Computed values

| formula | space group | method | result |
|---|---|---|---|
| Ca3Ga8 | Immm | DFT-r2SCAN | solar absorptance of a flat surface 43 %; localized surface plasmon resonance quality factor −ε_1/ε_2 at 633 nm 0.00; R(633 nm) 57 %; luminous transmittance in daylight (10 nm film) 18 % |
| orthorhombic intermetallic KNa2Bi | Pnma | r²SCAN+rVV10 | total magnetic moment per atom 0.0 μB/atom |